First-principles data

Q: What does r²SCAN give for YPdZn [C2/m]?
A: The Zn-site Vzz is 3.77 ×10²¹ V/m², the zinc electric field gradient (EFG) asymmetry parameter is 0.50, the absolute value of eQV_zz/h at the zinc nucleus is 11.1 MHz and the maximum zinc nuclear quadrupole resonance (NQR) frequency is 3.20 MHz.

Task: estimate the r²SCAN result for MnNi₆Al [P4/mmm, #123].
Answer: Mn-site Vzz -0.32 ×10²¹ V/m², manganese electric field gradient (EFG) asymmetry parameter 0.00, absolute value of eQV_zz/h at the manganese nucleus 2.53 MHz, maximum manganese nuclear quadrupole resonance (NQR) frequency 0.760 MHz, Al-site Vzz -0.11 ×10²¹ V/m² and aluminum electric field gradient (EFG) asymmetry parameter 0.00

Task: estimate the r²SCAN result for Hf₃Pd₂Ga₄ [C2/m, #12].
Answer: Pd-site Vzz 4.14 ×10²¹ V/m², palladium electric field gradient (EFG) asymmetry parameter 0.28, absolute value of eQV_zz/h at the palladium nucleus 66.1 MHz and maximum palladium nuclear quadrupole resonance (NQR) frequency 19.6 MHz

Q: What does r2SCAN+rVV10 give for C₆H₄O₂NI [P2₁, #4]?
A: The N-site Vzz is -2.38 ×10²¹ V/m², the nitrogen electric field gradient (EFG) asymmetry parameter is 0.08, the absolute value of eQV_zz/h at the nitrogen nucleus is 1.18 MHz, the maximum nitrogen nuclear quadrupole resonance (NQR) frequency is 0.907 MHz, the I-site Vzz is 109 ×10²¹ V/m² and the iodine electric field gradient (EFG) asymmetry parameter is 0.07.